Task: estimate the DFT-r2SCAN result for Co4Sc3Cr2V3O16 (space group P2).
Answer: modulus of elasticity in shear 70 GPa and Young's modulus (Y) 186 GPa

Q: What does DFT-r2SCAN give for triclinic Li7Ag32AuF40 (space group P1)?
A: The modulus of elasticity in shear is 14 GPa and the Young's modulus (Y) is 39 GPa.

Q: What does DFT-r2SCAN give for cubic Ag2Ru2O7 (space group Fd-3m)?
A: The modulus of elasticity in shear is 87 GPa and the Young's modulus (Y) is 223 GPa.

Q: What does r2SCAN+rVV10 give for trigonal Na2Ta3N4 (space group P-3m1)?
A: The modulus of elasticity in shear is 41 GPa and the Young's modulus (Y) is 109 GPa.

Q: What does DFT-r2SCAN give for inverse perovskite Ca3PbO?
A: The modulus of elasticity in shear is 50 GPa and the Young's modulus (Y) is 117 GPa.

Q: What does DFT-r2SCAN give for monoclinic Sc3CO2 (space group C2/m)?
A: The modulus of elasticity in shear is 132 GPa and the Young's modulus (Y) is 317 GPa.

Q: What does DFT-r2SCAN give for orthorhombic MnAs2 (space group Pnnm)?
A: The modulus of elasticity in shear is 49 GPa and the Young's modulus (Y) is 119 GPa.

Task: estimate the DFT-r2SCAN result for triclinic FeCo47Si23B (space group P1).
Answer: modulus of elasticity in shear 110 GPa and Young's modulus (Y) 284 GPa

Q: What does DFT-r2SCAN give for cubic ordered GaAs0.25P0.75 (space group P-43m)?
A: The modulus of elasticity in shear is 55 GPa and the Young's modulus (Y) is 136 GPa.

Q: What does r2SCAN+rVV10 give for hexagonal Li3Sr4CuAs4 (space group P6_3/mmc)?
A: The modulus of elasticity in shear is 40 GPa and the Young's modulus (Y) is 94 GPa.

Q: What does DFT-r2SCAN give for monoclinic Bi2BeTa2O9 (space group Cc)?
A: The modulus of elasticity in shear is 68 GPa and the Young's modulus (Y) is 171 GPa.

Task: estimate the DFT-r2SCAN result for cubic Mg4CoIr6P6 (space group Im-3m).
Answer: modulus of elasticity in shear 66 GPa and Young's modulus (Y) 172 GPa

Task: estimate the DFT-r2SCAN result for Tl2Ba3O4 (space group R-3m).
Answer: modulus of elasticity in shear 14 GPa and Young's modulus (Y) 38 GPa

Task: estimate the r2SCAN+rVV10 result for tetragonal PbZn6Ga8Se20 (space group I-4).
Answer: modulus of elasticity in shear 26 GPa and Young's modulus (Y) 67 GPa

Q: What does DFT-r2SCAN give for tetragonal Ir2TlAs2 (space group I4/mmm)?
A: The modulus of elasticity in shear is 31 GPa and the Young's modulus (Y) is 81 GPa.

Task: estimate the r2SCAN+rVV10 result for rhombohedral CaCdSe2 (space group R-3m).
Answer: modulus of elasticity in shear 30 GPa and Young's modulus (Y) 78 GPa

Q: What does r2SCAN+rVV10 give for orthorhombic AsSeF (space group Pmn2_1)?
A: The modulus of elasticity in shear is 9 GPa and the Young's modulus (Y) is 23 GPa.

Q: What does DFT-r2SCAN give for orthorhombic CoSb2 (space group P2_12_12)?
A: The modulus of elasticity in shear is 72 GPa and the Young's modulus (Y) is 177 GPa.

Task: estimate the DFT-r2SCAN result for rhombohedral CsLu2Zr2N5 (space group R-3m).
Answer: modulus of elasticity in shear 87 GPa and Young's modulus (Y) 219 GPa

Q: What does DFT-r2SCAN give for monoclinic Mn3V3O8 (space group P2/c)?
A: The modulus of elasticity in shear is 54 GPa and the Young's modulus (Y) is 146 GPa.

Q: What does DFT-r2SCAN give for hexagonal Hf12CdPbGe4C6 (space group P-6)?
A: The modulus of elasticity in shear is 98 GPa and the Young's modulus (Y) is 242 GPa.

Q: What does r2SCAN+rVV10 give for CoSbAs (space group P21/c)?
A: The modulus of elasticity in shear is 93 GPa and the Young's modulus (Y) is 225 GPa.

Task: estimate the r2SCAN+rVV10 result for tetragonal HfNF (space group P4/mmm).
Answer: modulus of elasticity in shear 116 GPa and Young's modulus (Y) 295 GPa

Q: What does DFT-r2SCAN give for orthorhombic Mo2Mn6Si2B3 (space group Pmmn)?
A: The modulus of elasticity in shear is 114 GPa and the Young's modulus (Y) is 278 GPa.

Q: What does DFT-r2SCAN give for cubic TiNiZn2 (space group Fm-3m)?
A: The modulus of elasticity in shear is 48 GPa and the Young's modulus (Y) is 129 GPa.

Task: estimate the r2SCAN+rVV10 result for triclinic CdAl3PbAs5 (space group P1).
Answer: modulus of elasticity in shear 34 GPa and Young's modulus (Y) 86 GPa

Q: What does r2SCAN+rVV10 give for rhombohedral Ge3Ir2Te3 (space group R-3)?
A: The modulus of elasticity in shear is 72 GPa and the Young's modulus (Y) is 177 GPa.

Task: estimate the DFT-r2SCAN result for orthorhombic CsTlLa2Th2Ti2O12 (space group Pmma).
Answer: modulus of elasticity in shear 33 GPa and Young's modulus (Y) 85 GPa

Task: estimate the r2SCAN+rVV10 result for rhombohedral Mn3In2Cl8 (space group R-3m).
Answer: modulus of elasticity in shear 8 GPa and Young's modulus (Y) 21 GPa

Task: estimate the r2SCAN+rVV10 result for tetragonal Zr8Si7Te9 (space group P-4m2).
Answer: modulus of elasticity in shear 40 GPa and Young's modulus (Y) 96 GPa

Q: What does r2SCAN+rVV10 give for orthorhombic Li2ZnGeSe2S2 (space group Pmn2_1)?
A: The modulus of elasticity in shear is 18 GPa and the Young's modulus (Y) is 46 GPa.

Task: estimate the r2SCAN+rVV10 result for tetragonal LiCuAl2Te4 (space group I-4).
Answer: modulus of elasticity in shear 20 GPa and Young's modulus (Y) 52 GPa